DFT results

Formula  Space group  Method  Electronic permittivity by r2SCAN
CuInGeS₄  I4̄  DFT (r2SCAN)  6.73